First-principles data

CuAl (C2/m), interstitial aluminum (Al(i)), β = 125°
functional: DFT (r2SCAN)
remark: this method missed its lab check on diffusion in compounds; its lowest form is Al on Cu's site plus Cu interstitial
E_m along b: 0.94 eV
activation energy for diffusion along b (formation + migration), stoichiometric crystal at 300 °C: 1.83 eV
migration barrier along the b axis relative to the lowest metastable state on the path: 0.28 eV
migration barrier along c: 1.28 eV
E_a of diffusion along [001], formation energy included, stoichiometric material at 300 °C: 2.17 eV
migration barrier along the c axis relative to the lowest metastable state on the path: 0.63 eV

cubic diamond (C), oxygen–nitrogen defect pair (O(C)–N(C)), charge +1, atom: O with 3 C at 1.51 to 1.52 Å, part of the defect
functional: r2SCAN ΔSCF
remark: such values missed their lab check
O 1s XPS chemical shift vs. interstitial O (q = 0): 3.16 eV
initial-state contribution to the O 1s core-level shift relative to interstitial O in charge state 0: 4.34 eV
final-state screening term in ΔE_B(O 1s) relative to O_i(q = 0): -1.18 eV

freestanding (11-20)-oriented film of wurtzite ZnO (P63mc, 10 cation layers thick), H2O coverage of 1 per 29 Å² on each side
functional: r2SCAN+rVV10
remark: not checked against measurements
mean Bader charge of the cations in cation layer 1, counted inward from the surface and averaged over the two faces: 1.24 e
mean Bader charge of the cations in cation layer 2, counted inward from the surface and averaged over the two faces: 1.26 e
mean Bader charge of the cations in cation layer 3, counted inward from the surface and averaged over the two faces: 1.26 e
mean Bader charge of the cations in cation layer 4, counted inward from the surface and averaged over the two faces: 1.27 e
mean Bader charge of the cations in cation layer 5, counted inward from the surface and averaged over the two faces: 1.27 e

amorphous oxide of In and Zn in the atomic ratio 1:5, O atom (bonded to 2 In and 1 Zn; 3.14 Å from the defect) at an O vacancy holding two H (charge +2; as one H on metal and a hydroxyl; the missing O was bonded to 3 In; nearest metals In at 2.1 Å, In at 2.2 Å, In at 2.9 Å, Zn at 3.5 Å and In at 3.6 Å)
functional: DFT (r2SCAN)
remark: not checked against measurements; a learned potential made the glass; without the cell's charged background, about 0.2 eV higher per unit of positive charge; with the core hole its sign may differ
O 1s binding energy shift without final-state effects, relative to the O average in the defect-free film: 0.06 eV
initial-state O 1s core-level shift (CLS) from the same atom's binding energy in the pristine structure: 0.39 eV

α-In2Se3-like monolayer Ga2Se3, coherent single-domain switching under +2% biaxial strain, lattice vectors fixed
functional: r2SCAN+rVV10
remark: not checked against measurements
switching barrier: 22.14 meV per 5-atom cell

amorphous MoO3 with 4.1 × 10¹⁴ OH/cm² (model of Mo native oxide), reaction Ru(tmm)(CO)3 → Ru(tmm)(CO)2* + CO (Ru(tmm)(CO)3 = tricarbonyl(trimethylenemethane)ruthenium), 1.46 nm² supercell
functional: rev-vdW-DF2//r2SCAN+rVV10
remark: not checked against measurements; may be too low, as electrons probably enter the slab's coarsely sampled conduction band; one patch of a glass that a learned potential made
ΔE_r for forming the adsorbed products from the non-interacting reactants: 0.81 eV
ΔE_rxn (separated reactants → separated products): 0.94 eV
E(separated products) − E(separated reactants), with the surface annealed: 0.84 eV
byproduct desorption energy, E_des: 0.14 eV

an O vacancy near the interface of amorphous ZrO2 on amorphous SiO2, 1.2 Å into the amorphous ZrO2 from interface 1, total charge +1, reaction: H in the O vacancy → the vacancy + H on a nearby anion
functional: r2SCAN + harmonic transition-state theory
remark: one path at one site in one model; an end point may not be fully relaxed; may include a change elsewhere in the stack; more than one step, with one saddle converged; the products have a lower arrangement; only H's modes are counted; no tunnelling; not checked against measurements
k_r,H/k_r,D at 125 °C: 4.2
k_r,H/k_r,D at 400 °C: 2.4

baddeleyite (ZrO2), copper dopant on a zirconium site (Cu(Zr)), charge +1, spin 1, about C1 symmetry, nucleus: Cu with 4 O at 1.80 to 1.84 Å, part of the defect, 1.84 Å from the atom with the most spin
functional: DD-PBE0 on HSE06 geometries
remark: not checked against measurements; a lower, rearranged state exists
⁶³Cu NQCC (eQV_zz/h): 92.4 MHz

Sn-doped rutile TiO2 (5 Sn replacing Ti in 8 formula units), one quasi-random cell, stress-free, space group Imm2, the ideal rutile cell's axes a ≤ b, single domain at 0 K and fixed strain
functional: DFT (LDA)
remark: the same calculation in r2SCAN+rVV10 missed its lab check; the cell is polar, so this may be a frozen ferroelectric's response; undoped rutile TiO2 comes out much too soft
lowest principal static dielectric constant: 24.5
middle eigenvalue of the static dielectric tensor: 25.3
static dielectric constant ε_s (largest principal component): 63.8

gaseous Zn(N(CH3)2)(C2H5), 10 Pa partial pressure, N2 buffer gas at 100 Pa
functional: unimolecular rate theory on ωB97M(2)//PBE0-D3(BJ)
remark: the same calculation in ωB97M-V missed its lab check on main-group rates
log10 of the total first-order rate constant for one-step unimolecular decomposition, in s⁻¹, at 100 °C: -12.4
log10 of the total first-order rate constant for one-step unimolecular decomposition, in s⁻¹, at 200 °C: -7.1
log10 of the total first-order rate constant for one-step unimolecular decomposition, in s⁻¹, at 300 °C: -3.6
log10 of the total first-order rate constant for one-step unimolecular decomposition, in s⁻¹, at 400 °C: -1.1
T_dec (total one-step unimolecular decomposition rate = 0.01 s⁻¹): 360 °C

WSi2 (I4/mmm), free-standing 0.63 nm diameter [001] nanowire, 18 atoms/cell, cell formula W6Si12, 300 K, I ∥ wire axis
functional: DFT (r2SCAN)
remark: not checked against measurements
G_ball (ΔE_F = -0.2 eV): 2.43 G₀
G_ball (ΔE_F = -0.1 eV): 2.96 G₀
G_ball (ΔE_F = +0.1 eV): 1.71 G₀
G_ball (ΔE_F = +0.2 eV): 1.91 G₀

amorphous InGaZnO4 of low density (4.75 g/cm³), Ga atom (neighbours O at 1.84, 1.84 and 1.87 Å; H at 1.56 Å; nearest metal In at 2.99 Å; 1.56 Å from the defect) at interstitial H (charge -1; as H on metal; nearest metals Ga at 1.6 Å, Ga at 2.0 Å, Ga at 2.8 Å, Zn at 3.3 Å and In at 3.4 Å)
functional: LAK on r2SCAN geometries
remark: such values missed their lab check; a learned potential made the glass; usually not the lowest form at this charge
⁷¹Ga quadrupolar coupling constant C_Q: 19.7 MHz
η (EFG): 0.56

C at the Mo/TaN coincidence phase boundary, (110) plane of Mo against the N-terminated (0001) plane of WC-type TaN, 1 solute per 1.05 nm², 15:14 surface unit cell match, twist angle 0.4°, TaN strain 1.4% and -0.7%
functional: DFT (r2SCAN)
remark: this method missed its lab check; an idealized interface, with no sites tried inside the TaN; the fracture surfaces are metastable
solute-induced change in the work of separation per solute atom in the Rice-Wang model, solute on the Mo side after fracture (negative = embrittling): 0.10 eV
change in work of separation per unit area (solute on the Mo fracture surface): 0.02 J/m^2

HfCl4 on amorphous SiO2 (4.1 F per nm²), 0.69 intact molecules per nm²
functional: HSE06-D3//r2SCAN+rVV10
remark: not checked against measurements; one small patch, and a learned potential made the glass; the surface is metastable, as it has a lower form
adsorption energy E_ads (negative = exothermic): -0.75 eV

a-HfO2 with OH coverage of 6.7 nm⁻², N atom (bonded to H, N and C; donating an H bond to O) of intact adsorbed benzotriazole, θ = 0.84 nm⁻²
functional: PBEsol ΔSCF on r2SCAN+rVV10 geometries
remark: its lab check passed, but had no case like this; one small patch, and a learned potential made the glass
BE(N 1s) relative to E_vac of the surface prior to adsorption (single-line experimental calibration): 405.74 eV

amorphous oxide of In and Ga in the atomic ratio 1:5, nearest metal to an H on metal at interstitial H (charge -1)
functional: HSE06 on r2SCAN geometries
remark: such values missed their lab check; a learned potential made the glass; some sites include a lasting rearrangement of the glass; most sites probably have a lower form
absolute ⁷¹Ga C_Q (mean of 8 sites where that metal is Ga): 24.6 MHz
minimum magnitude of C_Q(⁷¹Ga) over 8 such Ga sites: 6.7 MHz
maximum absolute ⁷¹Ga quadrupolar coupling constant C_Q among 8 sites where that atom is Ga: 35.1 MHz
SD (1σ) of absolute ⁷¹Ga C_Q values (8 Ga sites): 10.3 MHz

gas-phase dissociation nBuOH⁺ (rearranged) → nBu + OH⁺, parent molecule: 1-butanol
functional: ωB97M-V//ωB97X-D3(BJ)
remark: not checked against measurements
ΔE of dissociation at 0 K: 7.54 eV

SiI adspecies on the Si termination of NiSi2(111)
functional: RPBE//rev-vdW-DF2
remark: the same calculation in rev-vdW-DF2 missed its lab check
ΔE_form with SiH4, HI and H2 gases as the energy reference: -0.55 eV

amorphous In-Ga oxide (In:Ga = 1:1), Ga atom (neighbours O at 1.87, 1.88, 1.97 and 2.16 Å; nearest metal Ga at 2.64 Å; 1.68 Å from the defect) with the most spin in its sphere at an O vacancy (charge +1; the missing O was bonded to 1 In and 2 Ga; nearest metals Ga at 1.7 Å, Ga at 2.0 Å, In at 2.3 Å, In at 3.5 Å and In at 3.5 Å)
functional: HSE06 on r2SCAN geometries
remark: a learned potential made the glass; this form is never the stable one in HSE06
local s spin magnetization inside the PAW sphere: 0.079 electrons
p-projected spin density integrated over the atomic PAW sphere: 0.080 electrons
l = 2 spin population in the atom's PAW augmentation sphere: 0.012 electrons

COH adsorbed on Si-terminated PtSi(011) (axes b < a < c)
functional: rev-vdW-DF2
remark: the surface itself rearranges
q_Bader(ads): -1.14 e
Δφ on adsorption at 1.58 nm² per adsorbate: -0.25 eV
maximum harmonic vibrational wavenumber of the adsorbate: 3521 1/cm

CH3NC(CH3)NCH2 adsorbed on Ru/Si-terminated CsCl-type RuSi(110)
functional: optB88-vdW//rev-vdW-DF2
remark: the same calculation in rev-vdW-DF2 missed its lab check
E_ads (negative if bound): -2.45 eV
ΔE_form with CH4, NH3 and H2 gases as the energy reference: 3.58 eV

bare Cu(111), I atom (bonded to 3 Cu of the surface; one of 2 alike) of intact adsorbed SiH2I2, coverage 1.14 per nm²
functional: r2SCAN on r2SCAN+rVV10 geometries
remark: partly dissociated, with a bond stretched by over 18%; at best metastable, as a reacted form is lower
atoms-in-molecules (AIM) charge on I in the ground state: -0.31 e
Bader charge of I with the core hole (hole charge included): 0.04 e
gain in QTAIM electron population of the adsorbate due to the core hole (exaggerates the charge transfer): 0.70

zinc blende Ga0.75Sc0.25N with Y on 12.5% of the cation sites, stress-free, one quasi-random Ga30Sc12Y6N48 cell
functional: r2SCAN+rVV10
effective coordination number of N: 3.8
mean N bond length: 2.012 angstrom

the reaction MoO(OH)I2* + H* → MoOI2* + H2O* on Mo(111)
functional: harmonic transition-state theory on rev-vdW-DF2
remark: this method missed its lab check on barriers; the barrier may be far too high, as the path may not begin at the reactant's lowest pose; probably too high; only an estimate, as no saddle converged
log10 of the forward rate constant in site⁻¹ s⁻¹ at 200 °C and unit coverages: -12.0
log10 of the forward rate constant in site⁻¹ s⁻¹ at 300 °C and unit coverages: -7.4
log10 of the forward rate constant in site⁻¹ s⁻¹ at 400 °C and unit coverages: -4.2